Computed values

According to PBEsol ΔSCF on r²SCAN+rVV10 geometries, a surface Pd atom (bonded to 9 Pd, and to N of the adsorbate; 0.1 Å above the adsorbate-free surface's top heavy atom; one of 2 alike) beside intact adsorbed SiMe2(NMe2)2 on bare Pd(111) (coverage 0.95 per nm²) (remark: its lab check passed, but had no case like this) has a Pd 3d5/2 core-level binding energy (CLBE, Fermi-level reference, aligned to one measured peak) of 335.10 eV and a Pd 3d5/2 core-level shift with respect to the substrate line of 0.01 eV.